## Zn2InTi2TaO10 in Pbcm, (010) surface
DFT-r2SCAN results
surface energy σ: 1.0 J/m²

## ZrPdSb in Pnma, (210) surface
DFT-r2SCAN results
surface energy σ: 1.0 J/m²

## rhombohedral F8 Te1 Xe1 (41-50) surface in R-3, #148
r²SCAN+rVV10 results
surface energy σ: 0.1 J/m²

## monoclinic O14 Sr9 Tl10 (20-1) surface in C2/m, #12
DFT-r2SCAN results
surface energy σ: 0.1 J/m²